DFT results

formula; system; functional; remark; solute segregation energy with respect to the most stable solute site in bulk Ru (negative for attraction) [eV]
S atom in an interstitial site of the asymmetric 70° (10 -6 -4 1)/(8 -6 -2 -9) GB in hcp Ru; MLIP stability rank 25/76 (rank 1 most stable), solute coverage 0.99 atoms/nm²; PBEsol; not checked against measurements; -1.77